DFT results

Formula & Symmetry & Case & Method & Remark & Result \\
\hline
La₂Te₂S & R3̄m & +1.5% (0001) biaxial strain & r²SCAN+D4 & - & hole effective mass (harmonic mean over directions) 1.487 m_0; E(ε) − E(0) 3.042 meV per atom; direction-averaged in-plane stress σip (positive for tension) 0.902 GPa \\
La2PbI2 & R-3m & +1% biaxial strain in the (001) plane, other dimensions held & vdW-DF3-opt1 & - & hole effective mass (harmonic mean over directions) 0.604 m_0; E(ε) − E(0) 1.495 meV per atom; direction-averaged in-plane stress σip (positive for tension) 0.629 GPa \\
BeCd₄S₅ & R3m & - & PBEsol & - & hole effective mass (harmonic mean over directions) 0.362 m_0 \\
CsMg₂I₅ & C2 & - & HSE12+SOC & doubtful & hole effective mass (harmonic mean over directions) 1.235 m_0 \\
orthorhombic KAlO₂ & - & +1.6% biaxial strain in (001), no Poisson relaxation & PBEsol & doubtful & hole effective mass (harmonic mean over directions) 3.985 m_0 \\
CH₄N₂Te & P2₁2₁2 & external pressure of 0.5 GPa & rVV10 & - & hole effective mass (harmonic mean over directions) 0.760 m_0 \\
HfRe₂S₃Se₂Te & Cm & - & r²SCAN+rVV10 & - & hole effective mass (harmonic mean over directions) 1.514 m_0 \\
Cs₃FeO₄ & I4/mmm & - & r²SCAN & - & hole effective mass (harmonic mean over directions) 1.775 m_0; largest local magnetic moment (spin contribution) 3.063 μ_B \\
Mg₂HgZnSe₃S & Cm & - & GLLB-SC & - & hole effective mass (harmonic mean over directions) 0.424 m_0 \\
Mg₂SiGeO₆ & P1 & [001] axis strained by +1.5%, remaining dimensions unchanged & PBEsol & doubtful: it relaxed to a cell whose proportions differ from the given one's by over 8% & hole effective mass (harmonic mean over directions) 1.438 m_0; E(ε) − E(0) 1.274 meV per atom; σ (uniaxial, tension positive) 2.944 GPa \\
Cs3BiAs6Se12 & P-3 & - & MS1 & - & hole effective mass (harmonic mean over directions) 2.196 m_0 \\
CaV₂O₆ & C2/m & uniaxial strain ε = -1.5% along [010] & LDA & - & hole effective mass (harmonic mean over directions) 3.394 m_0 \\
KTlZn₂P₂ & P3̄m1 & - & r²SCAN & - & hole effective mass (harmonic mean over directions) 0.224 m_0 \\
Ca₆W₂N₆O & R3̄ & external pressure of 3 GPa & r²SCAN & - & hole effective mass (harmonic mean over directions) 0.954 m_0; median energy of optical excitations 5.622 eV \\
Mg₃Cd₅S₈ & R3m & - & PBEsol & - & hole effective mass (harmonic mean over directions) 0.460 m_0 \\
SrCaTiO₄ & Cmcm & in the unit cell of SrCaGeO₄ & HSE06 & doubtful & hole effective mass (harmonic mean over directions) 1.328 m_0 \\